Compound & Space group & System & Functional & Lowest optical phonon frequency at Γ (imaginary shown as negative) [cm⁻¹] \\
\hline
cadmium zinc telluride (CdZnTe2) & R3m, No. 160 & -3% (0001) biaxial strain, out-of-plane dimension fixed & optB88-vdW & 27.52 \\
sodium ruthenium sulfide (NaRuS2) & P-3m1, No. 164 & - & DFT (PBEsol) & 65.68 \\
Fe5PtNi6 intermetallic & Immm, No. 71 & - & EAM (force field) & 79.02 \\
FePd6Au intermetallic & P4/mmm, No. 123 & - & EAM (force field) & 86.84 \\
CH3Cl & P21/c, No. 14 & under 4 GPa & rev-vdW-DF2 & 64.66 \\
C13H10P4O5 & C2 & - & rVV10 & -36.51 \\
NbCs2O3F & I4mm, No. 107 & - & vdW-DF2 & -190.6 \\
MgTiFe4 intermetallic & F-43m, No. 216 & - & EAM (force field) & 137.6 \\
BaZr4O9 & Pmmn & - & CHGNet 0.3.0 (machine-learned potential) & 24.01 \\
CsNaZn2P2 & P4mm & - & DFT (PBEsol) & 64.25 \\
sodium indium sulfide (NaInS2) & I-42d, No. 122 & - & PET-OMat-S (machine-learned potential) & 76.67 \\
tantalum manganese carbide (TaMnC) & P-62m, No. 189 & - & PET-OMat-S (machine-learned potential) & 135.9 \\